Calculated properties

cubic MgCa₃O (space group Pm3̄m) | DFT (r2SCAN) | magnetic moment per atom 0.0 μB per atom
CaMnB2O5 (space group P21/c) | r2SCAN+U | magnetic moment per atom 0.0 μB per atom